r²SCAN+rVV10 run on β-Si3N4(0001) surface terminated with 6.0 NH2 and 6.0 NH per nm², band of the Si-N stretch of NH2 bonded to Si (mixed with the motion of the slab's own bonds; 3 modes per cell) at the reacting site before the step N-H* + Hf(NMe2)4 → N-Hf(NMe2)3* + HNMe2, 1.5 nm² per periodic cell (remark: such values missed their lab check in r2SCAN+rVV10) finished: harmonic frequency ω of the band's lowest-frequency mode = 825 cm^-1, highest harmonic frequency in the band = 845 cm^-1, ω_harm for an E-field along the surface normal = 845 cm^-1, band position (harmonic, electric vector parallel to the surface) = 830 cm^-1
r²SCAN+rVV10 run on Si(100)-(2×1), with one NH2 and one H on each dimer, and every NH2 on the same side of the row, band of the Si-N stretch of NH2 bonded to Si (mixed with the motion of the slab's own bonds; 4 modes per cell), 1.2 nm² cell finished: harmonic frequency ω of the band's lowest-frequency mode = 794 cm^-1, highest harmonic frequency in the band = 816 cm^-1
r²SCAN+rVV10 run on α-cristobalite SiO2(101) surface with 4.9 single silanol groups per nm², band of the rock of CH3 bonded to C (mixed with the C-C stretch of CH3 bonded to C; the 3rd highest in wavenumber of 4 such; 6 modes per cell) at the reacting site after the step O-H* + Mo(NtBu)2(NMe2)2 → O-Mo(NtBu)2(NMe2)* + HNMe2, 1.6 nm² per periodic cell (remark: such values missed their lab check in r2SCAN+rVV10; the product may have lower forms) finished: harmonic frequency ω of the band's lowest-frequency mode = 920 cm^-1, highest harmonic frequency in the band = 959 cm^-1